Calculated properties

| formula | space group | system | method | result |
|---|---|---|---|---|
| Al3BN2P2 | P-4m2 | at 12 GPa | DFT (PBEsol) | lowest optical phonon at the zone centre (negative if imaginary) 117.6 cm⁻¹ |
| rhombohedral thallium arsenic selenide | R3m, No. 160 | - | HSE03 | lowest optical phonon at the zone centre (negative if imaginary) 18.46 cm⁻¹ |
| trigonal GaInAsSb | P3m1, No. 156 | - | r2SCAN meta-GGA | lowest optical phonon at the zone centre (negative if imaginary) 27.46 cm⁻¹ |
| RbK2ReO4 | I-4 | +0.8% biaxial strain in the (001) plane | HSE06 hybrid DFT | lowest optical phonon at the zone centre (negative if imaginary) 72.34 cm⁻¹ |
| cubic MgZr₃C | Pm-3m, No. 221 | - | MACE-MPA-0 (machine-learned potential) | lowest optical phonon at the zone centre (negative if imaginary) 125.0 cm⁻¹ |
| rhombohedral BaAgZn₂ | R-3m, No. 166 | - | r2SCAN meta-GGA | lowest optical phonon at the zone centre (negative if imaginary) 46.48 cm⁻¹; resistivity from phonons at 300 K (in the basal plane) 32.53 μΩ cm; resistivity from phonons at 300 K (along c) 102.7 μΩ cm; electron-phonon coupling constant λ 0.858; electrons' mean free path at 300 K 3.650 nm |
| Ba2NiHg | R3m | on the lattice of Ba2NiZn | DFT (PBEsol) | lowest optical phonon at the zone centre (negative if imaginary) 48.31 cm⁻¹ |
| D022 titanium trialuminide | - | - | HSE06 hybrid DFT | lowest optical phonon at the zone centre (negative if imaginary) 207.9 cm⁻¹ |
| Mg3BN3 | P4/mmm | -1% uniaxial strain along [001] | PET-OMAD-S (machine-learned potential) | lowest optical phonon at the zone centre (negative if imaginary) 157.7 cm⁻¹ |
| LiTlCl2 | Cmcm | on the lattice of LiTlBr2 | DFT (PBEsol) | lowest optical phonon at the zone centre (negative if imaginary) -35.37 cm⁻¹; mean electronic relative permittivity 3.390; long-wavelength refractive index (mean over directions) 1.841 |
| rhombohedral Cs₂FCl | R-3m, No. 166 | - | DFT (PBEsol) | lowest optical phonon at the zone centre (negative if imaginary) 47.23 cm⁻¹; mean electronic relative permittivity 2.523; long-wavelength refractive index (mean over directions) 1.589; birefringence (extraordinary less ordinary index) 0.018 |
| Ti3S2Se4 | P3m1 | - | rVV10 | lowest optical phonon at the zone centre (negative if imaginary) 24.90 cm⁻¹ |
| orthorhombic IrPt₂Ag | Pmmm, No. 47 | - | vdW-DF-cx | lowest optical phonon at the zone centre (negative if imaginary) 93.93 cm⁻¹ |
| orthorhombic zinc gallium oxide | Cmcm, No. 63 | - | MACE-MPA-0 (machine-learned potential) | lowest optical phonon at the zone centre (negative if imaginary) -40.69 cm⁻¹ |
| orthorhombic In₂Al₂NP₃ | Pmm2, No. 25 | - | r2SCAN meta-GGA | lowest optical phonon at the zone centre (negative if imaginary) 70.76 cm⁻¹ |
| tetragonal Cs₂HgGeSe₄ | I-42m, No. 121 | -2.4% strain applied along the [110] axis | DFT (PBEsol) | lowest optical phonon at the zone centre (negative if imaginary) 34.49 cm⁻¹; mean electronic relative permittivity 5.969; long-wavelength refractive index (mean over directions) 2.443 |
| orthorhombic nickel monogermanide | Pnma, No. 62 | uniaxially strained by +2% along [001], zero transverse strain | HSE06 hybrid DFT | lowest optical phonon at the zone centre (negative if imaginary) 104.8 cm⁻¹ |
| rhombohedral Zr₂VAl₃ | R-3m, No. 166 | - | HSE06 hybrid DFT | lowest optical phonon at the zone centre (negative if imaginary) 137.7 cm⁻¹ |
| triclinic CdGaAlSSe₃ | P1, No. 1 | ε_biax = +2% in the (001) plane, all other strains zero | HSE06 hybrid DFT | lowest optical phonon at the zone centre (negative if imaginary) 66.05 cm⁻¹ |
| tetragonal V₂Cu₃ | I4/mmm, No. 139 | at the lattice parameters of V₂Co₃ | DFT (PBEsol) | lowest optical phonon at the zone centre (negative if imaginary) 144.3 cm⁻¹ |
| TaNb2Se6H3 | Cm | - | SevenNet-0+D3(BJ) (machine-learned potential) | lowest optical phonon at the zone centre (negative if imaginary) 59.60 cm⁻¹ |
| PdAlTe4 | C2/m | -2.4% biaxial strain in the (001) plane | DFT (PBEsol) | lowest optical phonon at the zone centre (negative if imaginary) 62.61 cm⁻¹ |
| RbMgTeI | P3m1 | - | r2SCAN meta-GGA | lowest optical phonon at the zone centre (negative if imaginary) 41.05 cm⁻¹; mean lattice thermal conductivity at 300 K 1.120 W/(m K); lattice thermal conductivity across the c axis at 300 K 1.174 W/(m K); lattice thermal conductivity along the c axis at 300 K 1.011 W/(m K); mean lattice thermal conductivity at 300 K with a single isotope of each element 1.131 W/(m K) |
| tetragonal Fr₅CuO₂Te | P4/mmm, No. 123 | - | r2SCAN meta-GGA | lowest optical phonon at the zone centre (negative if imaginary) 26.06 cm⁻¹ |
| MgNbNi2 | P4/mmm | - | HSEsol | lowest optical phonon at the zone centre (negative if imaginary) 152.0 cm⁻¹ |
| rhombohedral GeSi₇ | R3m, No. 160 | - | DFT (PBEsol) | lowest optical phonon at the zone centre (negative if imaginary) 75.01 cm⁻¹; mean lattice thermal conductivity at 300 K 57.86 W/(m K); lattice thermal conductivity across the c axis at 300 K 67.39 W/(m K); lattice thermal conductivity along the c axis at 300 K 38.81 W/(m K); mean lattice thermal conductivity at 300 K with a single isotope of each element 63.65 W/(m K) |
| monoclinic BaYBS₄ | C2/m, No. 12 | - | SevenNet-0 (machine-learned potential) | lowest optical phonon at the zone centre (negative if imaginary) 42.65 cm⁻¹ |
| tetragonal LuTeCl | P4/nmm, No. 129 | at the lattice parameters of CeTeCl | r2SCAN meta-GGA | lowest optical phonon at the zone centre (negative if imaginary) 17.68 cm⁻¹ |
| NaLuS2 | R-3m | +3% biaxial strain in the (0001) plane | r2SCAN meta-GGA | lowest optical phonon at the zone centre (negative if imaginary) 115.4 cm⁻¹; mean electronic relative permittivity 4.764; long-wavelength refractive index (mean over directions) 2.183; birefringence (extraordinary less ordinary index) -0.288 |
| trigonal MgCdSnS₃ | P3m1, No. 156 | (11-20)-plane biaxial strain: +1% | DFT (PBEsol) | lowest optical phonon at the zone centre (negative if imaginary) 62.96 cm⁻¹ |
| rhombohedral Pb₄SSe₂Te | R3m, No. 160 | under 6 GPa pressure | HSE06 hybrid DFT | lowest optical phonon at the zone centre (negative if imaginary) 44.73 cm⁻¹ |
| BaHfBi2 | R-3m | +1% biaxial strain in the (0001) plane | r2SCAN meta-GGA | lowest optical phonon at the zone centre (negative if imaginary) 70.16 cm⁻¹ |